We ran ωB97M-V//ωB97X-D3(BJ) on electron-impact ion-pair formation from gas-phase CHFClI giving CHFI⁺ and Cl⁻ (remark: not checked against measurements) and found that its thermochemical threshold energy at 0 K is 7.93 eV.

We ran r²SCAN-D4//ωB97X-D3(BJ) on the gas-phase dissociative ionization e⁻ + SeMe(vinyl) → SeMe + C2H3⁺ + 2 e⁻ (remark: not checked against measurements) and found that its thermochemical threshold energy at 0 K is 11.74 eV.

When the F-for-O substitution in amorphous In-Ga oxide with 1 In to every 2 Ga (at an O site originally bonded to Ga at 1.79 Å, Ga at 1.83 Å) is calculated with HISS (remark: a learned potential made the glass; not checked against measurements; one site in one model), the transition level below conduction band (+1/-1) is 0.34 eV.

When the point defect N(O) in m-HfO₂ (threefold O site, charge -1, no free-carrier scattering, 1e20 defects/cm³, averaged over directions) is calculated with r²SCAN + T-matrix and Boltzmann transport (remark: this method missed its lab check on dopants that give free carriers; the defect's scattering is probably a little low; the host's anharmonic force constants fit less well than usual), the lattice thermal conductivity at 200 K is 20.7 W/(m K), the lattice thermal conductivity at 400 K is 9.31 W/(m K) and the lattice thermal conductivity at 600 K is 6.23 W/(m K).

We ran a collision-limit estimate on r²SCAN-D4//PBE0-D3(BJ) on the gas-phase reaction WF2Cl4 → WF2Cl3 + Cl (remark: not checked against measurements) and found that its log10 of an upper bound on the high-pressure rate constant in s⁻¹ (200 °C) is -11.9, its log10 of an upper bound on the high-pressure rate constant in s⁻¹ (300 °C) is -6.7 and its log10 of an upper bound on the high-pressure rate constant in s⁻¹ (400 °C) is -3.1.

We ran one-shot HSE06 on r²SCAN+rVV10 orbitals and geometries on a free-standing (011) film of 8 cation layers cut from polar orthorhombic (Pca21) Hf0.5Zr0.5O2 (polar axis c, Hf and Zr in alternate planes, 1×2 cell, with 1 × (O²⁻ added on the positive face and O²⁻ taken off on the negative face) per 75 Å² cell) (remark: not checked against measurements; the k-mesh can miss a band edge) and found that its electron affinity (from the bulk band edge, polarization's positive face) is 1.33 eV and its electron affinity (from the bulk band edge, polarization's negative face) is 1.50 eV.

When diffusion of interstitial hydrogen in cubic GaP (path: the lowest for long-range travel, charge +1) is calculated with r²SCAN (remark: not checked against measurements), the migration barrier at a hydrostatic volume change of -1.5% is 0.717 eV, the migration barrier at a hydrostatic volume change of +1.5% is 0.821 eV, the migration barrier at +2% biaxial strain in the (001) plane in the most favourable orientation is 0.825 eV, the migration barrier at -1% strain under uniaxial stress along [110] in the most favourable orientation is 0.722 eV and the migration barrier at +1% strain under uniaxial stress along [110] in the most favourable orientation is 0.797 eV.

When thermal ALD of Rh on Rh(111) using Rh(CH₂CHCH₂)₃ and H₂O₂ (doses: 10 Pa for 2 s then 100 Pa for 10 s, with 5 s purges) is calculated with a mean-field microkinetic model on optB88-vdW//rev-vdW-DF2 (worse than guessing on published processes) (remark: this model missed its lab check; depends on steps whose barriers are unknown; the model has no sink for the precursor's carbon, so any that stays limits growth; no growth of Rh, with solid C favoured; that may be false, as this functional puts deposition too far uphill), the net Rh growth per cycle (100 °C) is 0.00 atoms/nm².

We ran transition-state theory on optB88-vdW//r²SCAN+rVV10 on the reaction C4H9S* + H2O → BuSH + OH* at a full inhibitor layer of butanethiol (bound by BuSH + OH* → C4H9S* + H2O; 4.1 per nm²) on amorphous WO₃ slab with a surface OH density of 4.1 per nm², modeling the native oxide on tungsten (1.46 nm² cell, gas at 10 Pa) (remark: r2SCAN+rVV10 missed its lab check on layers' densities and losses; an approximate top, which may be no true saddle; one patch of a glass that a learned potential made; the loss may only thin the layer; with estimated vibrations) and found that its log10 of the net rate per site in s⁻¹, ignoring competing reactions (150 °C) is -9.2, its log10 of the net rate per site in s⁻¹, ignoring competing reactions (250 °C) is -6.8, its log10 of the net rate per site in s⁻¹, ignoring competing reactions (350 °C) is -5.2 and its log10 of the net rate per site in s⁻¹, ignoring competing reactions (450 °C) is -4.0.

When the gas-phase reaction AlMe2(NHtBu) → AlMe2(NH2) + Me2C=CH2 is calculated with PBE0-D3(BJ) (remark: not checked against measurements), the reaction enthalpy at 298 K is 63.1 kJ/mol and the reaction entropy at 298 K and 1 bar is 180 J/(mol K).

When the Si-N cleavage reaction in silicon nitride wet etching by aqueous H₂PO₄⁻ (model cluster Si(NH₂)₃-NH₂) (3 further explicit waters, etchant at 1 mol/L, associative path) is calculated with ωB97M-V/C-PCM//B3LYP-D4 (remark: this method missed its lab check; the change with temperature is unreliable; ωB97M-V's Si-N barriers are far below those from measured etch rates), the log10 of the Eyring rate per bond in s⁻¹ (80 °C, 1 mol/L of etchant) is 4.4 and the log10 of the Eyring rate per bond in s⁻¹ (160 °C, 1 mol/L of etchant) is 4.2.

When Al₄W (No. 8) (r2SCAN structure, axes c < a < b) is calculated with LAK + Boltzmann transport with a constant mean free path (remark: not checked against measurements), the transverse orbital magnetoresistance Δρ/ρ (averaged over three axes, with field times mean free path at 100 T nm) is 1.2 %, the transverse orbital magnetoresistance Δρ/ρ (averaged over three axes, with field times mean free path at 1000 T nm) is 40 %, the longitudinal orbital magnetoresistance Δρ/ρ (averaged over three axes, with field times mean free path at 100 T nm) is 0.32 % and the longitudinal orbital magnetoresistance Δρ/ρ (averaged over three axes, with field times mean free path at 1000 T nm) is 11 %.

We ran RPBE//rev-vdW-DF2 on the reaction CH2NH2* → CH2* + NH2* on Si-terminated tetragonal MoSi2(112) and found that its activation barrier from the adsorbed reactant is 1.11 eV.

When O substituting for Si in an off-center position in HfSi₂ (No. 63) (the 4c Si site whose nearest neighbor is Si at 2.39 Å) is calculated with RPBE + defect scattering theory (remark: not checked against measurements), the residual resistivity in the dilute limit (averaged over directions) is 45.2 μΩ cm per at.%.

When a layer of C₆H₆ adsorbed on the silicon-terminated (021) face of C49-TiSi₂ (indexed with a < c < b) (1.9 nm² cell) is calculated with optB88-vdW//rev-vdW-DF2 (remark: not checked against measurements; at best metastable in rev-vdW-DF2), the mean adsorption energy per adsorbate (negative if bound) (2.6 per nm²) is -0.51 eV.

When the point defect Ca(In) in ordered In₀.₁₂₅Al₀.₈₇₅N (No. 8) (an ordered alloy) is calculated with r²SCAN with HSE06 band edges + a polaron self-interaction correction (remark: this method missed its lab check on levels), the zero phonon line (electron capture at charge 0) is 3.01 eV, the relaxation energy (electron capture at charge 0) is 0.70 eV, the mean phonon energy (electron capture at charge 0) is 71 meV, the lower bound on the Huang Rhys factor (electron capture at charge 0) is 9.8, the classical barrier to nonradiative capture (electron capture at charge 0) is 1.93 eV and the emission width at 300 K (electron capture at charge 0) is 0.56 eV.